Computed values

non-crystalline HfO2 with 6.7 surface OH groups per square nanometer, reaction O-H* + Hf(NMe2)4 → O-Hf(NMe2)3* + HNMe2 (Hf(NMe2)4 = tetrakis(dimethylamido)hafnium) at a full inhibitor layer of pyrrole (bound by pyrrole + OH* → C4H4N* + H2O; 3.3 per nm²), less one molecule per cell,, cell footprint 1.19 nm², gas pressure set to 10 Pa | transition-state theory on rev-vdW-DF2//r2SCAN+rVV10 (remark: not checked against measurements; one patch of a glass that a learned potential made; the top may be a constrained point on the way into the layer; with estimated vibrations) | Arrhenius parameter E_a for the rate constant from the adsorbed state at 250 °C: 0.24 eV | common logarithm of the forward reaction rate coefficient (per second, from the adsorbed state) at 250 °C: 6.7 | log10 of the backward rate constant (s⁻¹) at 250 °C: 2.6 | lg of the reactive collision probability at the surface at 250 °C: -4.7
non-crystalline SiO2 with 4.1 surface OH groups per square nanometer, reaction C10H23Si* + H2O → C10H24OSi + H* at a full inhibitor layer of (dimethylamino)dimethyl(octyl)silane (bound by SiMe2(nOct)(NMe2) + H* → SiC10H23* + C2H7N; 2.8 per nm²), cell footprint 1.45 nm², gas pressure set to 10 Pa | transition-state theory on ωB97M-V//r2SCAN+rVV10 (remark: r2SCAN+rVV10 missed its lab check on layers' densities and losses; one patch of a glass that a learned potential made; the reference surface relaxed to a lower form; the slab has a lower form) | Arrhenius parameter E_a for the rate constant from the adsorbed state at 250 °C: 1.18 eV | common logarithm of the forward reaction rate coefficient (per second, from the adsorbed state) at 250 °C: -1.5 | log10 of the backward rate constant (s⁻¹) at 250 °C: 1.6 | Arrhenius activation energy for desorption of the gaseous product at 250 °C: 1.36 eV | decadic logarithm of the rate constant for release of the gaseous product from the surface in s⁻¹ at 250 °C: 6.4 | lg of the reactive collision probability at the surface at 250 °C: -13.7